Simulation summary

crystal, case, method, remark, bond length Cu-O [Å]
pristine Cu2O (111) facet, "surface Cu atom (bonded to O; 1.1 Å below the adsorbate-free surface's top heavy atom; one of 2 alike) beside reacted NF3 (split into NO (with O from the slab, with no bond to the surface) and 3 × F (on Cu)), adsorbate coverage of 0.81 per nm²", r2SCAN+rVV10, "another termination may be more stable; the surface is metastable, as it has a lower form; includes a rearrangement of the slab; other products may be lower", 1.89